DFT results

formula & case & functional & remark & result \\
\hline
Ge(111) with one F bonded to every outermost Ge atom & etch step (*Ge)3GeF + NH3(g) → (*Ge)3Ge(NH2) + HF(g) (NH3 replacing F), 1.25 nm² supercell & r2SCAN+rVV10 & this method missed its lab check on barriers; the saddle may be that of another motion & activation barrier from an intermediate 0.60 eV; transition-state energy relative to the separated reactants -0.25 eV; reverse reaction barrier with an intermediate as the initial state 0.21 eV; effective activation energy E$_a$,eff (largest uphill climb from any state to a later one, desorption included) 1.08 eV \\
gas-phase dissociative ionization e⁻ + Pt(CO)3(PMe3) → Pt(CO)3 + PMe3⁺ + 2 e⁻ & - & r2SCAN-D4//ωB97X-D3(BJ) & not checked against measurements & 0 K thermochemical limit for the reaction 8.88 eV \\